Computed values

- reaction WH5(g) → WH4(g) + H(g): ωB97M-V//ωB97X-D3(BJ) (remark: not checked against measurements) BDE at 0 K 2.28 eV
- separation of gas-phase Sb(SH) into neutral Sb and SH fragments: r2SCAN-D4//ωB97X-D3(BJ) (remark: not checked against measurements) BDE at 0 K 2.44 eV
- dissociation of gaseous GeCl2(NH2) into GeCl2 and NH2: B2GP-PLYP-D3(BJ)//ωB97X-D3(BJ) (remark: not checked against measurements) BDE at 0 K 1.62 eV
- the gas-phase dissociation Co(CO)(NO) → Co(NO) + CO: PBE0-D3(BJ)//ωB97X-D3(BJ) (remark: not checked against measurements; a ground state's spin is unsure; lacks the spin-orbit correction) BDE at 0 K 1.96 eV
- homolytic cleavage of the Pd–S bond in gaseous PdS: ωB97M-V//ωB97X-D3(BJ) (remark: not checked against measurements; unsure, as CCSD(T) disagrees) BDE at 0 K 2.31 eV
- gas-phase dissociation Al(OiPr) → Al + OiPr: PBE0-D3(BJ)//ωB97X-D3(BJ) (remark: not checked against measurements) BDE at 0 K 4.87 eV
- gas-phase dissociation nHexNH2 → CH3CH2CH2CH2CH2CH2 + NH2, parent molecule: hexylamine: ωB97M-V//ωB97X-D3(BJ) (remark: not checked against measurements) BDE at 0 K 3.63 eV
- gas-phase dissociation Al2Me6 → AlMe3 + AlMe3: r2SCAN-D4//ωB97X-D3(BJ) (remark: not checked against measurements) BDE at 0 K 0.97 eV
- gas-phase dissociation RuMe(CO) → RuMe + CO: B2GP-PLYP-D3(BJ)//ωB97X-D3(BJ) (remark: not checked against measurements) BDE at 0 K 2.27 eV
- reaction MoCl5(SH)(g) → MoCl4(SH)(g) + Cl(g): ωB97M-V//ωB97X-D3(BJ) (remark: not checked against measurements) BDE at 0 K 0.79 eV
- gas-phase dissociation SiCl(NMe2)2 → SiCl(NMe2) + NMe2: ωB97M-V//ωB97X-D3(BJ) (remark: not checked against measurements) BDE at 0 K 1.79 eV
- gas-phase dissociation ZnEtF → ZnF + C2H5: ωB97M-V//ωB97X-D3(BJ) (remark: not checked against measurements) BDE at 0 K 3.01 eV
- gas-phase dissociation AsH(iPr) → AsH + iPr: r2SCAN-D4//ωB97X-D3(BJ) (remark: not checked against measurements) BDE at 0 K 2.12 eV
- dissociation of gaseous B(SiH3)3 into B(SiH3)2 and SiH3: PBE0-D3(BJ)//ωB97X-D3(BJ) (remark: not checked against measurements) BDE at 0 K 3.40 eV
- the gas-phase dissociation YCl3(SMe2) → YCl3 + Me2S: ωB97M-V//ωB97X-D3(BJ) (remark: not checked against measurements) BDE at 0 K 1.26 eV
- the gas-phase dissociation nPrOH → nPr + OH, parent molecule: 1-propanol: B2GP-PLYP-D3(BJ)//ωB97X-D3(BJ) (remark: not checked against measurements) BDE at 0 K 3.88 eV
- the gas-phase dissociation InBr2I → InBrI + Br: B2GP-PLYP-D3(BJ)//ωB97X-D3(BJ) (remark: not checked against measurements) BDE at 0 K 3.09 eV
- dissociation of gaseous FeF(CO)2 into FeF(CO) and CO: B2GP-PLYP-D3(BJ)//ωB97X-D3(BJ) (remark: not checked against measurements; a ground state's spin is unsure; spin-contaminated) BDE at 0 K 0.34 eV
- dissociation of gaseous Mo(CO)5(PF3) into Mo(CO)5 and PF3: PBE0-D3(BJ)//ωB97X-D3(BJ) (remark: not checked against measurements) BDE at 0 K 1.65 eV
- gas-phase dissociation Ni(CNMe) → Ni + CNMe, CNMe: methyl isocyanide: r2SCAN-D4//ωB97X-D3(BJ) (remark: not checked against measurements; the double hybrid and the other functionals disagree; an electronic state is unsure) BDE at 0 K 1.92 eV
- gas-phase dissociation Si(nPr) → Si + nPr: ωB97M-V//ωB97X-D3(BJ) (remark: not checked against measurements) BDE at 0 K 2.86 eV
- the gas-phase dissociation SiMeI2 → SiI2 + CH3: B2GP-PLYP-D3(BJ)//ωB97X-D3(BJ) (remark: not checked against measurements) BDE at 0 K 2.11 eV
- gas-phase dissociation HfBr(NMe2)3 → Hf(NMe2)3 + Br: ωB97M-V//ωB97X-D3(BJ) (remark: not checked against measurements) BDE at 0 K 5.01 eV
- reaction TaH2F2(g) → TaH2F(g) + F(g): PBE0-D3(BJ)//ωB97X-D3(BJ) (remark: not checked against measurements) BDE at 0 K 6.52 eV